DFT results

## rhombohedral niobium disulphide (NbS$_{2}$) (R$\bar{3}$m), uniaxial strain ε = +1.5% along [1$\bar{1}$00]
HSE06+D3(BJ) results
theoretical band gap: 0.00 eV
lab value: unstrained NbS2 (phase not stated): band gap 0 eV (a metal, no gap)

## Ba2BiAsO2Te3 (Cm)
DFT-PBEsol results
remark: doubtful
effective mass of electrons: 0.22 m_e